Calculated properties

Crystal, System, Method, Remark, Result
amorphous In-Ga-Zn oxide (In:Ga:Zn = 1:1:2), "O atom (neighbours Ga at 1.96 Å (which has 5 O), Zn at 2.08 Å (5 O), In at 2.15 Å (6 O), In at 2.18 Å (5 O)), defect-free, quenched sample 7, 1 eV broadening, energy scale calibrated to ZnO's measured peak", r²SCAN with half a core hole, such values missed their lab check; a learned potential made the glass, "onset energy of the oxygen K-edge NEXAFS spectrum at the 0.25 Mb level 531.50 eV; O K-edge XAS centroid (528–548 eV) 539.11 eV; E_peak (O K-edge XAS, peak 1 of 3) 534.0 eV; O K-edge XAS peak position (peak 2 of 3) 538.9 eV; O K-edge XAS peak energy E_peak (3rd of 3) 546.9 eV"
"O3 adsorbed on Ge(111), with one H on each top Ge atom", "coverage 0.80 per nm², reacted: split into O (on Ge) and O2 (on Ge), 1 O-O bond opened", ωB97M-V//r²SCAN+rVV10, not checked against measurements; other products may be lower, energy change on reactive adsorption of the gas-phase molecule (negative if exothermic) -5.07 eV